Formula; System; Theory; Remark; Onset of the O K-edge absorption (where the cross-section reaches 0.25 Mb) [eV]; Centroid of the O K-edge absorption (over 528 to 548 eV) [eV]; Peak energy of the O K-edge absorption (1st of 2 peaks) [eV]; Peak energy of the O K-edge absorption (2nd of 2 peaks) [eV]
low-density a-InGaZnO4 (ρ = 5.53 g/cm³); O atom (neighbours Ga at 1.85 Å (which has 4 O), Zn at 2.04 Å (3 O), Zn at 2.05 Å (5 O), In at 2.14 Å (5 O)), quenched sample no. 3, free of defects, convolved with a 1 eV broadening function, energies calibrated on the observed peak of ZnO; r²SCAN with half a core hole; "such values missed their lab check; a learned potential made the glass"; 532.53; 539.02; 535.3; 539.2